1. hydroxylated (0001) surface of α-Al₂O₃ with a bridging OH density of 15.3 nm⁻², reaction O-SiMe3* + NH3 → O-H* + SiMe3(NH2) (inhibitor's displacement; following O-H* + SiMe3(NMe2) → O-SiMe3* + HNMe2; the grafted Si is bonded to one O of the surface), 1.37 nm² supercell: r²SCAN+rVV10 (remark: not checked against measurements) activation barrier (from the adsorbed state) 2.23 eV, transition-state energy (relative to the separated reactants) 1.73 eV, reverse barrier (from the adsorbed products) 1.89 eV
2. Si(100)-(2×1) with H-Si-Si-H surface dimers (one H per dimer atom), reaction Si-H* + MoO2Br2 → Si-Br* + MoHO2Br, surface cell area 1.18 nm²: HSE06-D3(BJ)//r²SCAN+rVV10 (remark: r2SCAN+rVV10 missed its lab check on barriers) activation barrier (from the adsorbed state) 0.98 eV, transition-state energy (relative to the separated reactants) 0.26 eV
3. Ge(100)-(2×1) with H-Ge-Ge-H surface dimers (one H per dimer atom), reaction GeH4 → GeH3* + H*, surface cell area 1.28 nm²: HSE06-D3(BJ)//r²SCAN+rVV10 (remark: r2SCAN+rVV10 missed its lab check on barriers) activation barrier (from the adsorbed state) 1.99 eV, transition-state energy (relative to the separated reactants) 1.67 eV
4. hydroxylated α-cristobalite SiO₂(101) with 4.9 single silanols per nm², etch step (*O)3Si(OH) + HF(g) → (*O)2SiF(OH) + *OH (HF breaking the Si-O back bond), 1.63 nm² supercell: ωB97M-V//r²SCAN+rVV10 with a CCSD(T) cluster correction (remark: r2SCAN+rVV10 missed its lab check on barriers; a higher saddle may lie on the way) activation barrier (from the adsorbed state) 1.51 eV, transition-state energy (relative to the separated reactants) 0.89 eV, reverse barrier 0.70 eV
5. bare (110) face of molybdenum, reaction Mo(C6H6)2 → C12H11Mo* + H* (by C-H scission) at a full inhibitor layer of butanethiol (bound by BuSH → C4H9S* + ½ H2; 5.9 per nm²), surface cell area 1.54 nm²: r²SCAN+rVV10 (remark: not checked against measurements; from a constrained structure, not a true saddle; the inhibitors move aside, over an unknown barrier) activation barrier (from the adsorbed state) 6.76 eV
6. Si0.5Ge0.5(100)-(2×1), with one F on each dimer atom, etch step (*Ge)SiF3 → *GeF + SiF2(g) (SiF2 leaving; once the site has reacted with 2 F2), at a site where one Si atom starts bonded to F at 1.56, F at 1.59, F at 1.59, Ge at 2.36 Å, 1.22 nm² cell: HSE06-D3(BJ)//r²SCAN+rVV10 with a ωB97M-V cluster correction (remark: r2SCAN+rVV10 missed its lab check on barriers; a lower path may exist; one random arrangement of the alloy; other bonds change too; the products lie above the transition state; the saddle covers only part of the step; the saddle may be that of another motion) activation barrier 2.49 eV, overall barrier (largest rise from any state to a later one, desorption included) 3.12 eV
7. a-HfO₂ with an OH site density of 6.7 sites/nm², reaction C6H12BO3* + H* → C6H13BO3 at a full inhibitor layer of pinacolborane (bound by HBpin + H* → BC6H12O2* + H2; 3.3 per nm²), surface cell area 1.19 nm²: rev-vdW-DF2//r²SCAN+rVV10 (remark: r2SCAN+rVV10 missed its lab check on layers' densities and losses; one patch of a glass that a learned potential made) activation barrier 1.11 eV, reaction energy (to the adsorbed products) 0.75 eV, reaction energy (to the separated products) 1.97 eV, desorption energy of the gaseous product 1.23 eV
8. β-Si₃N₄(0001) slab carrying 6.0 OH and 6.0 NH surface groups per nm², reaction N-H* + RuO4 → N-RuO3(OH)*, surface cell area 1.50 nm²: optB88-vdW//r²SCAN+rVV10 (remark: r2SCAN+rVV10 missed its lab check on barriers; a lower path may exist; the slab has a lower form) activation barrier (from the adsorbed state) 2.19 eV, transition-state energy (relative to the separated reactants) 1.72 eV
9. silicon-rich hydrogenated amorphous silicon nitride (SiN:H) with 13% H (modelled as Si52N56H16), reaction Si-N + NH3 → Si-NH2 + H-N of one molecule with one Si-N bond, at the bond with the lowest transition state found: r²SCAN on r²SCAN+rVV10 geometries (remark: barely checked against measurements; the glass is a bond-switching model; probably about 0.2 eV too low, to judge by coupled cluster on molecules) activation barrier (from the molecule's lowest state beside the bond) 0.94 eV
10. clean GaN(10-10), reaction N2H4(g) → NH2* + NH2* (dissociative adsorption; NH2 goes to the Ga atom and NH2 to the N atom) at two top atoms that surface each other across a trough (bare Ga and bare N), 1.32 nm² cell: HSE06-D3(BJ)//r²SCAN+rVV10 (remark: r2SCAN+rVV10 missed its lab check on barriers) activation barrier (from the adsorbed state) 2.80 eV, transition-state energy (relative to the separated reactants) 0.70 eV, reverse barrier 2.29 eV
11. Cu(111) with 1.1 F/nm² on the terrace, etch step *CuF + *F → CuF2(g) (the Cu is an adatom, and takes F from the terrace), 0.88 nm² supercell: RPBE//r²SCAN+rVV10 (remark: not checked against measurements; a higher saddle may lie on the way) activation barrier 0.21 eV, reverse barrier (from the adsorbed products) 0.65 eV
12. bare (100) face of TiN, reaction IMe → C5H7N2* + H* (by C-H scission, on the surface's metal atoms; IMe = 1,3-dimethylimidazol-2-ylidene), surface cell area 1.16 nm²: RPBE//r²SCAN+rVV10 (remark: r2SCAN+rVV10 missed its lab check on barriers) activation barrier (from the adsorbed state) 1.61 eV, transition-state energy (relative to the separated reactants) 1.39 eV
13. monolayer MoS2, with one top S in 16 missing, etch step F2(g) → F (on 1 S) + F (on 3 Mo) (F2 breaking its F-F bond), cell area 1.40 nm²: r²SCAN+rVV10 (remark: not checked against measurements; no saddle was found) activation barrier (from the start of the path) 0.00 eV
14. amorphous InGaZnO₄ surface bearing 6.9 OH groups per nm², reaction O-H* + O-SiH3* → (O)2SiH2* + H2 (later ligand exchange; following O-H* + SiH3(NiPr2) → O-SiH3* + HNiPr2; the grafted Si is bonded to one O of the surface), 1.16 nm² supercell: ωB97M-V//r²SCAN+rVV10 (remark: r2SCAN+rVV10 missed its lab check on barriers; a higher saddle may lie on the way; may be largely strain; one patch of a glass that a learned potential made) activation barrier 1.31 eV, reverse barrier (from the adsorbed products) 2.10 eV
15. bare (111) face of platinum, reaction Mo(cht)(CO)3 → C10H7MoO3* + H* (by C-H scission; Mo(cht)(CO)3 = tricarbonyl(cycloheptatriene)molybdenum), surface cell area 1.07 nm²: optB88-vdW//r²SCAN+rVV10 (remark: r2SCAN+rVV10 missed its lab check on barriers; a lower, reacted state exists; crowded by its periodic images; its electronic state is in doubt; the adsorbed molecule has a nearly broken bond) activation barrier (from the adsorbed state) 1.24 eV
16. amorphous SiBCN with 8% H (modelled as Si28B24N54C8H10), reaction Si-N + H2 → Si-H + H-N of one molecule with one Si-N bond, at the bond with the lowest transition state found: r²SCAN+rVV10 (remark: barely checked against measurements; the glass is a bond-switching model; this glass's gap and easiest reactions may be those of defects; probably about 0.2 eV too low, to judge by coupled cluster on molecules; the molecule may have easier ways to react) activation barrier (from the molecule's lowest state beside the bond) 0.93 eV
17. hydroxylated anatase-phase TiO₂ (001), terminal OH site density 4.7 per nm², reaction O-H* + InMe3 → O-InMe2* + CH4 (first ligand exchange), 1.28 nm² supercell: RPBE//r²SCAN+rVV10 (remark: r2SCAN+rVV10 missed its lab check on barriers) activation barrier (from the adsorbed state) 0.40 eV, transition-state energy (relative to the separated reactants) 0.37 eV
18. surface site with coordination number 5 on α-AlF₃(01-12), ligand transfer F* + AlCl3 → Cl* + AlFCl2, which hands Cl to a top Al atom (originally bonded to 5 F), 1.92 nm² supercell: HSE06-D3(BJ)//r²SCAN+rVV10 (remark: r2SCAN+rVV10 missed its lab check on barriers; no saddle was found; the ligand ends on another atom) activation barrier (from the adsorbed state) 2.80 eV
19. clean 2×1-reconstructed Si(001) surface with one C impurity just beneath the reaction site, reaction PH3(g) → PH2* + H* (dissociative adsorption) at the two atoms of one dimer (bare Si and bare Si), 2.36 nm² supercell: RPBE//r²SCAN+rVV10 (remark: r2SCAN+rVV10 missed its lab check on barriers; the adsorbed state is at another site) activation barrier (from the adsorbed state) 0.69 eV
20. amorphous Si2N2O with 1.7 NH2, 3.4 OH and 3.4 NH per nm², reaction N-H* + MoCl5 → N-MoCl4* + HCl, 1.18 nm² cell: r²SCAN+rVV10 (remark: this method missed its lab check on barriers; includes a surface proton's move; its edge-sharing tetrahedra may be unusually reactive; one patch of a glass that a learned potential made; the slab has a lower form) activation barrier (from the adsorbed state) 0.91 eV